Formula; Case; Functional; Highest occupied level of the slab relative to the vacuum level before reaction [eV]; Vacuum-aligned LUMO level of the starting slab [eV]; Δμ_z per cell (TS − initial surface, z pointing out of the surface) [e Å]
α-cristobalite SiO2(101) with 4.9 Si-H per nm²; etch step (*O)3SiH + HF(g) → (*O)2SiHF + *OH (HF breaking the Si-O back bond), A_cell = 1.63 nm²; r2SCAN+rVV10; -8.13; -0.74; -0.17